scalar-relativistic r2SCAN gives a free pair of neutral germanium and iodine atoms (screened-to-unscreened ratio of the internuclear potential, for the lowest state found) (remark: not checked against measurements) a screening function (1.3 Å apart) of 0.00290, a screening function (1.4 Å apart) of 0.00207, a screening function (1.5 Å apart) of 0.00145, a screening function (1.6 Å apart) of 0.000970, a screening function (1.8 Å apart) of 0.000332 and a screening function (2 Å apart) of -2.65e-05.
scalar-relativistic r2SCAN gives a free pair of neutral neon and chromium atoms (screened-to-unscreened ratio of the internuclear potential, for the lowest state found) (remark: not checked against measurements) a screening function (2.6 Å apart) of 8.68e-05 and a screening function (2.8 Å apart) of 4.91e-05.
scalar-relativistic r2SCAN gives a free pair of neutral helium and calcium atoms (screened-to-unscreened ratio of the internuclear potential, for the lowest state found) (remark: not checked against measurements) a screening function (1.2 Å apart) of 0.0182, a screening function (1.3 Å apart) of 0.0136, a screening function (1.4 Å apart) of 0.0101, a screening function (1.5 Å apart) of 0.00757, a screening function (1.6 Å apart) of 0.00574 and a screening function (1.8 Å apart) of 0.00357.
scalar-relativistic r2SCAN predicts that a free pair of neutral vanadium and tungsten atoms (screened-to-unscreened ratio of the internuclear potential, for the lowest state found) (remark: not checked against measurements) has a screening function (0.7 Å apart) of 0.0186, a screening function (0.8 Å apart) of 0.0119 and a screening function (0.9 Å apart) of 0.00768.
scalar-relativistic r2SCAN predicts that a free pair of neutral scandium and molybdenum atoms (screened-to-unscreened ratio of the internuclear potential, for the lowest state found) (remark: not checked against measurements) has a screening function (1.2 Å apart) of 0.00394, a screening function (1.3 Å apart) of 0.00253, a screening function (1.4 Å apart) of 0.00153, a screening function (1.5 Å apart) of 0.000850, a screening function (1.6 Å apart) of 0.000416 and a screening function (1.8 Å apart) of -6.6e-05.
scalar-relativistic r2SCAN gives an isolated pair of neutral N and Ti atoms (lowest electronic state found, the interaction energy over the bare nuclei's repulsion) (remark: not checked against measurements; r2SCAN's free Ti atom has a configuration that isn't the lowest in CCSD(T)) a screening function (1.3 Å apart) of -0.00137 and a screening function (1.4 Å apart) of -0.00259.
scalar-relativistic r2SCAN gives a free pair of neutral oxygen and fluorine atoms (screened-to-unscreened ratio of the internuclear potential, for the lowest state found) (remark: not checked against measurements) a screening function (0.8 Å apart) of 0.0177, a screening function (0.9 Å apart) of 0.00850, a screening function (1 Å apart) of 0.00290, a screening function (1.1 Å apart) of -0.000404 and a screening function (1.2 Å apart) of -0.00224.
scalar-relativistic r2SCAN predicts that an isolated pair of neutral He and Cr atoms (lowest electronic state found, the interaction energy over the bare nuclei's repulsion) (remark: not checked against measurements) has a screening function (0.6 Å apart) of 0.0659, a screening function (0.7 Å apart) of 0.0485, a screening function (0.8 Å apart) of 0.0355, a screening function (0.9 Å apart) of 0.0257, a screening function (1 Å apart) of 0.0185 and a screening function (1.1 Å apart) of 0.0133.
scalar-relativistic r2SCAN predicts that a free pair of neutral beryllium and carbon atoms (screened-to-unscreened ratio of the internuclear potential, for the lowest state found) (remark: not checked against measurements) has a screening function (0.05 Å apart) of 0.744, a screening function (0.07 Å apart) of 0.672, a screening function (0.1 Å apart) of 0.585, a screening function (0.125 Å apart) of 0.526, a screening function (0.15 Å apart) of 0.474 and a screening function (0.2 Å apart) of 0.383.
scalar-relativistic r2SCAN predicts that a free pair of neutral silicon and lead atoms (screened-to-unscreened ratio of the internuclear potential, for the lowest state found) (remark: not checked against measurements) has a screening function (0.6 Å apart) of 0.0347, a screening function (0.7 Å apart) of 0.0245, a screening function (0.8 Å apart) of 0.0172 and a screening function (0.9 Å apart) of 0.0120.
scalar-relativistic r2SCAN gives a free pair of neutral neon and selenium atoms (screened-to-unscreened ratio of the internuclear potential, for the lowest state found) (remark: not checked against measurements) a screening function (1 Å apart) of 0.0106, a screening function (1.1 Å apart) of 0.00720, a screening function (1.2 Å apart) of 0.00498, a screening function (1.3 Å apart) of 0.00352, a screening function (1.4 Å apart) of 0.00254 and a screening function (1.5 Å apart) of 0.00189.